Simulation summary

rhombohedral Mg2ScWO6 [R3, #146] by HSE06 => formation energy from the elements -2.7 eV per atom
orthorhombic LiSbS2 [Pnma, #62] by r²SCAN+D3(BJ)-ATM => formation energy from the elements -0.9 eV per atom
rhombohedral SrAlInSnO6 [R3, #146] by HSE06 => formation energy from the elements -2.3 eV per atom
Mg2Cd3SeTe4 [R3m] by r²SCAN+rVV10 => formation energy from the elements -0.8 eV per atom